We ran r2SCAN meta-GGA on Al4SiO8 in C2/m (T = 600 K) and found that its a-axis lattice thermal conductivity of a single 100 nm grain is 5.7 W m-1 K-1, its b-axis κph within one 100 nm crystallite is 15 W m-1 K-1 and its intragranular κ_lat along the c axis (grain size 100 nm) is 7.2 W m-1 K-1. When Ba2Sr2BiSbO in I4mm is calculated with r²SCAN+rVV10 (remark: without LO-TO splitting), the highest-frequency Γ mode without LO–TO splitting is 256 cm^-1. When Ca3La3(BO3)5 in P6_3mc is calculated with r2SCAN meta-GGA, the average second-order on-site IFC of Ca atoms is 160 N/m, the average second-order on-site IFC of La atoms is 182 N/m, the average second-order on-site IFC of B atoms is 614 N/m and the average second-order on-site IFC of O atoms is 301 N/m. We ran HSE06+SOC on electrons in BiInS3 in P21/m and found that its thermopower at 900 K for a doping level of 1e+18 cm⁻³ is -566 μV/K, its thermopower at 900 K for a doping level of 1e+19 cm⁻³ is -371 μV/K, its thermopower at 900 K for a doping level of 1e+20 cm⁻³ is -190 μV/K and its thermopower at 900 K for a doping level of 1e+21 cm⁻³ is -55 μV/K. When holes in Tl2Se3 in C2/c is calculated with r²SCAN+SOC (remark: The undoped crystal's own electrons and holes change the coefficient by 10 μV/K or more up to 10¹⁸ per cm³ at 600 K and up to 10¹⁹ at 900 K, and the second set's often at heavier doping and lower temperature too. Those values, of which some even have their sign reversed, hang on the gap, and on giving electrons and holes the same relaxation time. r2SCAN usually makes a gap too narrow. HSE06 gives these bands a gap of 0.97 eV), the thermopower at 600 K for a doping level of 1e+18 cm⁻³ is 658 μV/K, the thermopower at 600 K for a doping level of 1e+19 cm⁻³ is 489 μV/K, the thermopower at 600 K for a doping level of 1e+20 cm⁻³ is 297 μV/K and the thermopower at 600 K for a doping level of 1e+21 cm⁻³ is 146 μV/K. We ran r²SCAN+U+rVV10 on NiBr2 in R-3m (T = 300 K) and found that its κL is 7.1 W m-1 K-1, its kL (no isotope scattering) is 7.2 W m-1 K-1, its polycrystalline lattice thermal conductivity (100 nm grain size) is 5.4 W m-1 K-1, its thermal diffusivity of the lattice is 4.2 mm²/s, its volumetric heat capacity at constant volume is 1.68 MJ/(m³ K) and its heat-capacity-weighted anharmonic linewidth-to-frequency ratio in percent is 1.3. When BaPbGeO4 in P2_12_12_1 (T = 600 K) is calculated with r2SCAN meta-GGA, the a-axis lattice thermal conductivity of a single 100 nm grain is 0.72 W m-1 K-1, the b-axis κph within one 100 nm crystallite is 0.66 W m-1 K-1 and the intragranular κ_lat along the c axis (grain size 100 nm) is 0.82 W m-1 K-1. We ran r²SCAN+SOC on Zn2Si2SbAs3 in C2 (remark: The undoped crystal's own electrons and holes change the coefficient by 10 μV/K or more up to 10¹⁸ per cm³ at 900 K, and the second set's often at heavier doping and lower temperature too. Those values hang on the gap, and on giving electrons and holes the same relaxation time. r2SCAN usually makes a gap too narrow. HSE06 gives these bands a gap of 1.29 eV) and found that its carrier concentration n = p in the undoped material at 600 K is 1.4e+15 cm^-3 and its carrier concentration n = p in the undoped material at 900 K is 8.8e+16 cm^-3. We ran r2SCAN meta-GGA on SrGaAsO in P6_3mc (T = 600 K) and found that its 100 × F_cubic/F_harmonic at classical thermal displacements is 27, its percent of heat-carrying phonon scattering due to four-phonon processes is 16 and its percentage contribution of tunneling to thermal conductivity is 2. We ran r²SCAN+rVV10 on YCuTe2 in P3m1 and found that its per-axis rms displacement of Y atoms from equilibrium at 0 K is 0.042 Å, its per-axis rms displacement of Cu atoms from equilibrium at 0 K is 0.052 Å and its per-axis rms displacement of Te atoms from equilibrium at 0 K is 0.038 Å. We ran PBEsol+SOC on 1T-PtTe2 and found that its room-temperature resistivity is 21 μΩ-cm. When holes in BaZn2P2 in I4/mmm is calculated with HSE06+SOC, the maximum power factor divided by relaxation time at 300 K with a Seebeck coefficient magnitude of at least 100 μV/K is 3.2 ×10¹⁰ W/(m K² s) and the maximum power factor divided by relaxation time at 600 K with a Seebeck coefficient magnitude of at least 100 μV/K is 33 ×10¹⁰ W/(m K² s). We ran r2SCAN meta-GGA on 9M-BaIrO3 (remark: has imaginary modes; may be too low, without LO-TO splitting) and found that its ω_max is 647 cm^-1. We ran r²SCAN+rVV10 on C10H16Li4N2O10 in P-1 (remark: without LO-TO splitting) and found that its highest-frequency Γ mode without LO–TO splitting is 3715 cm^-1. When HgVO3 in P-1 is calculated with r²SCAN+rVV10 (remark: without LO-TO splitting), the highest-frequency Γ mode without LO–TO splitting is 995 cm^-1. When holes in KC6O3NH2Cl2 in P-1 is calculated with HSE06+SOC, the maximum PF/τ at 300 K is 7.5 ×10¹⁰ W/(m K² s), the maximum PF/τ at 600 K is 12 ×10¹⁰ W/(m K² s) and the maximum PF/τ at 900 K is 14 ×10¹⁰ W/(m K² s).